Simulation summary

Within SevenNet-0 (machine-learned potential), MgO2 (space group Pa-3) (-4.5% biaxial strain in the (001) plane) is found to have a cell volume per atom of 9 Å3/atom.
Cd4SSe3 (space group Pm, No. 6) was studied in HSE06, where its cell volume per atom equals 28 Å3/atom.
In2PBi (space group R3m, No. 160) was studied in r²SCAN, where its cell volume per atom equals 32 Å3/atom.
Within HSE06, B3GaP4 (space group P3m1, No. 156) is found to have a cell volume per atom of 14 Å3/atom.